Simulation summary

We ran r2SCAN+rVV10 on a random alloy of As2S2.25O0.75 (P21/c, No. 14) (remark: The cell didn't keep the structure that is given, since its atoms lie 0.36 Å (rms) from their sites, so its values are those of a distorted form) and found that its mean bond length dav(As–S) is 2.27 angstrom and its mean bond length dav(As–O) is 1.81 angstrom.

When a random alloy of Re0.75Hf0.25 (P63/mmc) is calculated with DFT (r2SCAN) (remark: The cell didn't keep the structure that is given, since the atoms of one kind of site moved 0.42 Å together, its atoms lie 0.40 Å (rms) from their sites and it was strained by 11%, so its values are those of a distorted form), the mean length of the rhenium–rhenium bonds in this structure is 2.88 angstrom, the mean bond length dav(Re–Hf) is 2.90 angstrom and the mean length of the hafnium–hafnium bonds in this structure is 2.97 angstrom.

When a random alloy of AgIn0.25As0.75Se2 (R-3m, No. 166) is calculated with DFT (r2SCAN) (remark: The cell didn't keep the structure that is given, since it was strained by 4%, so its values are those of a distorted form), the mean bond length dav(In–Se) is 2.82 angstrom and the mean bond length dav(As–Se) is 2.87 angstrom.